Calculated properties

r2SCAN+U run on Na2Ni2C6O15 [R-3c] finished: density = 2.69 g/cm³, energy above competing phases = 145 meV/atom
DFT-r2SCAN run on KAl11O16F2 [R-3m] finished: density = 3.26 g/cm³, cohesive energy = 6.21 eV/atom
DFT-r2SCAN run on ordered TiSe1.5S0.5 [R-3m] finished: density = 4.62 g/cm³, energy above competing phases = 24 meV/atom, cohesive energy = 4.64 eV/atom, states at Fermi level = 0.04 per eV per atom
DFT-r2SCAN run on SrMo2Si2C [P4/mmm] finished: density = 5.81 g/cm³, energy above competing phases = 71 meV/atom, cohesive energy = 5.31 eV/atom, states at Fermi level = 0.41 per eV per atom
r2SCAN+U run on LiFeAl4O8 [F-43m] finished: density = 3.85 g/cm³, energy above competing phases = 36 meV/atom
r2SCAN+rVV10 run on CsPt2Zn2 [I4/mmm] finished: density = 10.32 g/cm³, energy above competing phases = 337 meV/atom, cohesive energy = 3.44 eV/atom, states at Fermi level = 0.31 per eV per atom
DFT-r2SCAN run on BaNi2Al9 [P6/mmm] finished: density = 3.86 g/cm³, energy above competing phases = -10 meV/atom, cohesive energy = 4.04 eV/atom, states at Fermi level = 0.32 per eV per atom; vs experiment: density = 3.8 g/cm³ (single crystal, measured density)
DFT-r2SCAN run on Sc2CuAl3 [R-3m] finished: density = 3.81 g/cm³, energy above competing phases = -7 meV/atom, cohesive energy = 4.31 eV/atom, states at Fermi level = 0.66 per eV per atom
DFT-r2SCAN run on Mg4Ti3N6 [R3] finished: density = 3.90 g/cm³, energy above competing phases = 71 meV/atom, cohesive energy = 5.19 eV/atom
r2SCAN+rVV10 run on LiSbO3 [Pnna] finished: density = 5.48 g/cm³, energy above competing phases = -48 meV/atom, cohesive energy = 4.50 eV/atom
DFT-r2SCAN run on Ni6Zn2Ga3Al [P3m1] finished: density = 8.45 g/cm³, energy above competing phases = 12 meV/atom, cohesive energy = 3.97 eV/atom, states at Fermi level = 0.47 per eV per atom
DFT-r2SCAN run on LiLaSiO4 [Pnma] finished: density = 4.61 g/cm³, cohesive energy = 6.22 eV/atom
DFT-r2SCAN run on KIrO2 [P63/mmc] finished: density = 8.49 g/cm³, energy above competing phases = 52 meV/atom, cohesive energy = 4.54 eV/atom
DFT-r2SCAN run on BaY4Ge5 [Cmcm] finished: density = 5.46 g/cm³, energy above competing phases = 26 meV/atom, cohesive energy = 4.69 eV/atom, states at Fermi level = 0.42 per eV per atom
r2SCAN+rVV10 run on Ni12GaTe20Cl3 [C2/m] finished: density = 6.71 g/cm³, energy above competing phases = 33 meV/atom, states at Fermi level = 0.46 per eV per atom
DFT-r2SCAN run on KCaVO4 [Pnma] finished: density = 3.22 g/cm³, cohesive energy = 5.56 eV/atom
DFT-r2SCAN run on D019 Fe3Ge finished: density = 8.13 g/cm³, energy above competing phases = 37 meV/atom, cohesive energy = 4.51 eV/atom, states at Fermi level = 0.53 per eV per atom
DFT-r2SCAN run on Ta6MoN7 [P31] finished: density = 14.23 g/cm³, energy above competing phases = 31 meV/atom, cohesive energy = 7.42 eV/atom, states at Fermi level = 0.12 per eV per atom
r2SCAN+rVV10 run on Ba2NbO4 [I4/mmm] finished: density = 6.43 g/cm³, energy above competing phases = 3 meV/atom, cohesive energy = 6.32 eV/atom, states at Fermi level = 0.29 per eV per atom
rev-vdW-DF2 run on Ba2CaCu2Si2 [R-3m] finished: density = 4.20 g/cm³, energy above competing phases = 26 meV/atom, states at Fermi level = 0.64 per eV per atom
r2SCAN+rVV10 run on Cd31RhTe24Se8 [Cmm2] finished: density = 5.77 g/cm³, energy above competing phases = 40 meV/atom, cohesive energy = 2.54 eV/atom, states at Fermi level = 0.00 per eV per atom
DFT-r2SCAN run on MgCr3Se4 [I4/mmm] finished: density = 5.35 g/cm³, energy above competing phases = 38 meV/atom, cohesive energy = 3.66 eV/atom, states at Fermi level = 0.29 per eV per atom
HSEsol run on BeIn15As15Se [Cm] finished: density = 5.66 g/cm³
r2SCAN+rVV10 run on ZnIn10Al8SiP20 [P1] finished: density = 3.82 g/cm³, energy above competing phases = 10 meV/atom, cohesive energy = 3.85 eV/atom
DFT-r2SCAN run on MoIrB [Pnma] finished: density = 13.89 g/cm³, energy above competing phases = 107 meV/atom, cohesive energy = 6.64 eV/atom, states at Fermi level = 0.33 per eV per atom
DFT-r2SCAN run on Ca2Co17 [R-3m] finished: density = 7.45 g/cm³, cohesive energy = 4.38 eV/atom, states at Fermi level = 0.70 per eV per atom
DFT-r2SCAN run on HfTi2TaVC5 [Cm] finished: density = 8.87 g/cm³, energy above competing phases = 77 meV/atom, cohesive energy = 7.48 eV/atom, states at Fermi level = 0.31 per eV per atom
r2SCAN+rVV10 run on ZnAl6As4Se4 [I-42m] finished: density = 4.02 g/cm³, energy above competing phases = 10 meV/atom, cohesive energy = 3.92 eV/atom
DFT-PBEsol run on Pd6Se [P4/mmm] finished: density = 10.99 g/cm³, energy above competing phases = 25 meV/atom, states at Fermi level = 0.60 per eV per atom
r2SCAN+rVV10 run on SnAs7 [R-3m] finished: density = 5.84 g/cm³, energy above competing phases = 23 meV/atom, cohesive energy = 3.12 eV/atom, states at Fermi level = 0.27 per eV per atom
DFT-r2SCAN run on NbGa2 [Pnma] finished: density = 8.00 g/cm³, energy above competing phases = -1 meV/atom, cohesive energy = 4.40 eV/atom, states at Fermi level = 0.33 per eV per atom
DFT-r2SCAN run on NbSi [I41/amd] finished: density = 6.54 g/cm³, energy above competing phases = 43 meV/atom, cohesive energy = 6.14 eV/atom, states at Fermi level = 0.39 per eV per atom